Compound & Symmetry & Theory & Result \\
\hline
KAgB2Br8 & R-3 & r²SCAN+rVV10 & minimum B–Br interatomic distance 2.01 Å; minimum Ag–Br interatomic distance 2.88 Å; minimum K–Br interatomic distance 3.57 Å \\
cubic YIr₃B & Pm-3m & r²SCAN & minimum Ir–B interatomic distance 2.10 Å; minimum Y–Ir interatomic distance 2.97 Å \\
tetragonal CuNi₂F₆ & P4₂/mnm & r²SCAN+U & minimum Cu–F interatomic distance 1.93 Å; minimum Ni–F interatomic distance 1.96 Å \\
orthorhombic SnMoO₄ & Cmmm & r²SCAN & minimum Mo–O interatomic distance 2.02 Å; minimum Sn–O interatomic distance 2.07 Å \\
Mg5RhPd4 & P4/mmm & r²SCAN & minimum Mg–Rh interatomic distance 2.68 Å; minimum Mg–Pd interatomic distance 2.71 Å \\
orthorhombic Y₃Ge₂S & Immm & r²SCAN & minimum Y–S interatomic distance 2.85 Å; minimum Y–Ge interatomic distance 2.88 Å \\
KCo(HCO2)3 & P6322 & r²SCAN+U & minimum H–C interatomic distance 1.10 Å; minimum C–O interatomic distance 1.26 Å; minimum Co–O interatomic distance 2.11 Å; minimum K–O interatomic distance 2.83 Å \\
BaAg2GaSn & Imm2 & r²SCAN & minimum Ag–Ga interatomic distance 2.64 Å; minimum Ga–Sn interatomic distance 2.79 Å; minimum Ba–Ag interatomic distance 3.48 Å \\
orthorhombic Pb₃Ho₂Sn₃S₁₂ & Pmc2₁ & r²SCAN & minimum Sn–S interatomic distance 2.44 Å; minimum Ho–S interatomic distance 2.76 Å; minimum Pb–S interatomic distance 2.90 Å \\
tetragonal BaAu₂Si₂ & I4/mmm & r²SCAN & dNN(Si–Si) 2.47 Å; minimum Au–Si interatomic distance 2.64 Å; minimum Ba–Au interatomic distance 3.42 Å \\
cubic Y₄NiGa₁₂ & Im-3m & r²SCAN & minimum Ni–Ga interatomic distance 2.46 Å; dNN(Ga–Ga) 2.79 Å; minimum Y–Ga interatomic distance 3.01 Å \\
Ca2Pd2Sb & C2/c & r²SCAN & minimum Pd–Sb interatomic distance 2.71 Å; minimum Ca–Pd interatomic distance 2.99 Å \\
α-Gd₂Si₂O₇ & - & r²SCAN & minimum Si–O interatomic distance 1.59 Å; minimum Gd–O interatomic distance 2.22 Å \\
tetragonal LaEuPd₄Si₄ & P4/mmm & r²SCAN & dNN(Si–Si) 2.41 Å; minimum Pd–Si interatomic distance 2.47 Å; minimum Eu–Si interatomic distance 3.25 Å; minimum La–Si interatomic distance 3.25 Å \\
zircon-type PaSiO₄ & - & r²SCAN & minimum Si–O interatomic distance 1.64 Å; minimum Pa–O interatomic distance 2.33 Å \\
Ca3Pd4In7 & C2/m & r²SCAN & minimum Pd–In interatomic distance 2.70 Å; minimum Ca–Pd interatomic distance 3.17 Å \\
orthorhombic ZnCrN₂ & Pna2₁ & r²SCAN & minimum Cr–N interatomic distance 1.85 Å; minimum Zn–N interatomic distance 2.02 Å \\
rhombohedral K₂NaInI₆ & R3 & r²SCAN+rVV10 & minimum In–I interatomic distance 2.92 Å; minimum Na–I interatomic distance 3.11 Å; minimum K–I interatomic distance 3.46 Å \\
tetragonal Sc₂MgFe & P4/mmm & r²SCAN & minimum Sc–Fe interatomic distance 2.75 Å; dNN(Mg–Mg) 3.23 Å \\
CaNiAlSi2 & I-4m2 & r²SCAN & dNN(Si–Si) 2.39 Å; minimum Al–Si interatomic distance 2.43 Å; minimum Ni–Si interatomic distance 2.43 Å; minimum Ca–Si interatomic distance 3.06 Å \\
cubic Cs₂MoI₆ & Fm-3m & r²SCAN+U+rVV10 & minimum Mo–I interatomic distance 2.82 Å; minimum Cs–I interatomic distance 4.04 Å \\
monoclinic RbKMnCl₄ & P2₁/m & r²SCAN+U+rVV10 & minimum Mn–Cl interatomic distance 2.35 Å; minimum K–Cl interatomic distance 3.14 Å; minimum Rb–Cl interatomic distance 3.23 Å \\
rhombohedral Ba₃Rh₂IrO₉ & R-3m & r²SCAN & minimum Ir–O interatomic distance 2.00 Å; minimum Rh–O interatomic distance 2.01 Å; minimum Ba–O interatomic distance 2.89 Å \\
Ba9In3N2 & P-3m1 & r²SCAN & minimum Ba–N interatomic distance 2.58 Å; minimum Ba–In interatomic distance 3.96 Å \\
La3Mn2Ga9 & Immm & r²SCAN & dNN(Ga–Ga) 2.59 Å; minimum Mn–Ga interatomic distance 2.67 Å; minimum La–Ga interatomic distance 3.16 Å \\
monoclinic Na₂Ca₃NpS₆ & C2/m & r²SCAN & minimum Np–S interatomic distance 2.71 Å; minimum Ca–S interatomic distance 2.79 Å; minimum Na–S interatomic distance 2.87 Å \\
Pt2AuZn7 & P3m1 & r²SCAN & minimum Pt–Zn interatomic distance 2.48 Å; minimum Au–Zn interatomic distance 2.57 Å; dNN(Zn–Zn) 2.58 Å \\
Sc3Zn4Si2 & P-62m & r²SCAN & minimum Zn–Si interatomic distance 2.50 Å; dNN(Zn–Zn) 2.57 Å; minimum Sc–Zn interatomic distance 2.79 Å \\
monoclinic RbCr₅O₈ & C2/m & r²SCAN+U & minimum Cr–O interatomic distance 1.93 Å; minimum Rb–O interatomic distance 2.90 Å \\
monoclinic HfTi₂NiPd₃As₄ & Pm & r²SCAN & minimum Ni–As interatomic distance 2.34 Å; minimum Pd–As interatomic distance 2.46 Å; minimum Ti–As interatomic distance 2.49 Å; minimum Hf–As interatomic distance 2.70 Å \\
cubic Sc₃Ni₆Si₂ & Im-3m & r²SCAN & minimum Ni–Si interatomic distance 2.33 Å; minimum Sc–Ni interatomic distance 2.69 Å \\
monoclinic Pd₃RhTe₈ & C2/m & r²SCAN+rVV10 & minimum Rh–Te interatomic distance 2.65 Å; minimum Pd–Te interatomic distance 2.69 Å \\